DFT results

a-Hf31.9Al3.5O55.5N9 was studied in r2SCAN+rVV10 (remark: a learned potential made the glass), where its dens. equals 9.139 g/cm^3, its elastic modulus (E) equals 146 GPa, its average cation CN equals 6.06, its average bond length d_avg equals 2.093 Å and its energy of formation ΔE_f equals -3.37 eV per atom.
Within r2SCAN meta-GGA, a-Si23.6Al10Ca2.1O64.3 (remark: a learned potential made the glass) is found to have an ε(0) of 4.81.
Within r2SCAN with HSE06's shift, a-IGTO (In:Sn:Ga = 40:40:20) (remark: a learned potential made the glass) is found to have a refractive index at 633 nm of 2.061.
a-IGTO (In:Sn:Ga = 53:34:13) was studied in r2SCAN meta-GGA (remark: a learned potential made the glass), where its ε(0) equals 15.3.